With PET-OMat-S (machine-learned potential), we obtain for As1 In7 P6 in Imm2 (uniaxial strain ε = -1.5% along [001]) an elastic strain energy of 0.963 meV atom⁻¹ and an axial stress under uniaxial loading (tensile positive) of -0.758 GPa.
Calculations on wurtzite ZnO (ε$_{biax}$ = +0.75% in the (0001) plane) with SevenNet-0 (machine-learned potential) yield an elastic strain energy of 0.906 meV atom⁻¹ and a mean in-plane stress (negative in compression) of 1.552 GPa.
With PBE, we obtain for a two-dimensional crystal of O2 Pb1 Sn1 (+1% equibiaxial in-plane strain) an elastic strain energy of 1.052 meV atom⁻¹ and a mean in-plane 2D stress (positive = tensile) of 0.583 N/m.
With PBE, we obtain for F4 Mg1 Zn1 in Cmmm (uniaxial strain ε = +1.6% along [010]) an elastic strain energy of 1.345 meV atom⁻¹ and an axial stress under uniaxial loading (tensile positive) of 2.399 GPa.
Calculations on Zn7S6Se in Imm2 (-1% biaxial strain in the (001) plane) with Stillinger-Weber (force field) yield an elastic strain energy of 1.406 meV atom⁻¹ and a mean in-plane stress (negative in compression) of -1.134 GPa.
Calculations on TaMoCo2 in Cmmm (+1.2% shear strain between [001] and [100]) with PBEsol yield an elastic strain energy of 0.134 meV atom⁻¹ and a stress in shear of 0.290 GPa.
With SevenNet-0 (machine-learned potential), we obtain for MnFeCo6 in P4/mmm (+1.6% biaxial strain in the (110) plane) an elastic strain energy of 4.767 meV atom⁻¹ and a mean in-plane stress (negative in compression) of 4.358 GPa.
Calculations on O2 Si1 in P6$_{2}$22 (ε$_{biax}$ = -3% in the (0001) plane) with PBEsol (remark: doubtful) yield an elastic strain energy of 11.37 meV atom⁻¹.
With MACE-MPA-0 (machine-learned potential), we obtain for half-Heusler IrMnSb (uniaxial strain ε = +2.4% along [001]) an elastic strain energy of 3.326 meV atom⁻¹ and an axial stress under uniaxial loading (tensile positive) of 2.291 GPa.
With PBEsol, we obtain for Bi3 Ga2 In2 Sb1 in Pm (ε$_{biax}$ = -1.2% in the (001) plane) an elastic strain energy of 0.310 meV atom⁻¹ and a mean in-plane stress (negative in compression) of -0.191 GPa.
Calculations on ScInAl2N4 in I-4 (+1.2% uniaxial strain along [001]) with PBEsol yield an elastic strain energy of 0.514 meV atom⁻¹ and an axial stress under uniaxial loading (tensile positive) of 1.172 GPa.
Calculations on MgZn3O4 in Cc (-3% biaxial strain in the (001) plane, other dimensions held) with PET-OMat-S (machine-learned potential) yield an elastic strain energy of 20.14 meV atom⁻¹ and a mean in-plane stress (negative in compression) of -9.179 GPa.
With EAM (force field), we obtain for Co1 Ni1 Pd1 in P3m1 (ε$_{biax}$ = -1.5% in the (11-20) plane) an elastic strain energy of 4.711 meV atom⁻¹ and a mean in-plane stress (negative in compression) of -4.041 GPa.
With PBEsol, we obtain for yavapaiite-type BaGeP$_{2}$O$_{8}$ (uniaxial strain ε = -2% along [100]) an elastic strain energy of 1.838 meV atom⁻¹ and an axial stress under uniaxial loading (tensile positive) of -1.884 GPa.
Calculations on Ge1 O4 Si1 in C2 (uniaxial strain ε = +1.5% along [001]) with r²SCAN yield an elastic strain energy of 0.159 meV atom⁻¹ and an axial stress under uniaxial loading (tensile positive) of 0.307 GPa.
Calculations on Ge1 Mn1 O3 in R3c (ε$_{biax}$ = -1.2% in the (0001) plane) with rigid-ion Morse (force field) (remark: doubtful) yield an elastic strain energy of 4.149 meV atom⁻¹ and a mean in-plane stress (negative in compression) of -5.617 GPa.
Calculations on Cu5 Pt1 Sn6 in C2/m (ε$_{biax}$ = +1% in the (001) plane) with MACE-MPA-0 (machine-learned potential) yield an elastic strain energy of 1.349 meV atom⁻¹ and a mean in-plane stress (negative in compression) of 1.084 GPa.
With PET-OMAD-S+D3(BJ) (machine-learned potential), we obtain for spinel TiS$_{2}$ (ε$_{biax}$ = +2.25% in the (001) plane) an elastic strain energy of 4.191 meV atom⁻¹ and a mean in-plane stress (negative in compression) of 1.669 GPa.
Calculations on In2GaAlO6 in Cm (+0.75% uniaxial strain along [010]) with MACE-MPA-0 (machine-learned potential) yield an elastic strain energy of 0.379 meV atom⁻¹ and an axial stress under uniaxial loading (tensile positive) of 1.315 GPa.
With PET-OMat-S (machine-learned potential), we obtain for Co4 Ni1 Si4 V3 in Pm (-2.4% biaxial strain parallel to (001), zero out-of-plane strain) an elastic strain energy of 19.47 meV atom⁻¹ and a mean in-plane stress (negative in compression) of -11.59 GPa.
With PET-OMat-S (machine-learned potential), we obtain for Li7Mn4CoO12 in C2 (+2% biaxial strain in the (001) plane) (remark: not the ground state) an elastic strain energy of 6.645 meV atom⁻¹ and a mean in-plane stress (negative in compression) of 5.837 GPa.
With vdW-DF-cx, we obtain for elpasolite Cs$_{2}$LiLaCl$_{6}$ (applied [001]–[110] shear of +1.5%) an elastic strain energy of 0.240 meV atom⁻¹ and a stress in shear of 0.169 GPa.
With SevenNet-l3i5 (machine-learned potential), we obtain for O5 Sb1 Ta1 in Amm2 (uniaxial strain ε = -0.8% along [010]) an elastic strain energy of 0.651 meV atom⁻¹ and an axial stress under uniaxial loading (tensile positive) of -1.825 GPa.
Calculations on Ge2 Ir1 Ni1 in Pmn2$_{1}$ (ε$_{biax}$ = +2% in the (001) plane) with PET-OMAD-S (machine-learned potential) yield an elastic strain energy of 7.585 meV atom⁻¹ and a mean in-plane stress (negative in compression) of 4.128 GPa.